First-principles data

monoclinic ZrO2 (space group P21/c, #14), substitutional C on the O site paired with substitutional Y on the Zr site, charge +3, on the O site with 3 Zr at 2.05 to 2.16 Å, atom: Y with 6 O at 2.12 to 2.30 Å, part of the defect; PBEsol ΔSCF on r2SCAN geometries (remark: such values missed their lab check, which had only other elements); core-level Y 3d binding-energy shift (relative to Y on Zr's site at charge -1): 1.10 eV
α-CaF2, substitutional Y on the Ca site paired with a Ca vacancy defect, charge -1, atom: Y with 8 F at 2.18 to 2.32 Å, part of the defect; HSE06 ΔSCF on r2SCAN geometries (remark: such values missed their lab check, which had only other elements); core-level Y 3d binding-energy shift (relative to Y on Ca's site at charge +1): -1.10 eV
monoclinic HfO2 (space group P21/c, #14), substitutional W on the Hf site paired with substitutional Y on the Hf site, charge +1, atom: Y with 7 O at 2.15 to 2.37 Å, part of the defect; r2SCAN ΔSCF (remark: such values missed their lab check, which had only other elements); core-level Y 3d binding-energy shift (relative to Y on Hf's site at charge -1): 0.61 eV; initial-state part of the Y 3d shift (relative to Y on Hf's site at charge -1): 0.62 eV; final-state (screening) part of the Y 3d shift (relative to Y on Hf's site at charge -1): -0.01 eV
hexagonal La2O3 (space group P-3m1, #164), substitutional Y on the La site paired with the O self-interstitial, charge +2, on the O site with 4 La at 2.37 to 2.45 Å, atom: Y with 6 O at 2.20 to 2.33 Å, part of the defect; PBEsol ΔSCF on r2SCAN geometries (remark: such values missed their lab check, which had only other elements); core-level Y 3d binding-energy shift (relative to Y on La's site at charge 0): -0.07 eV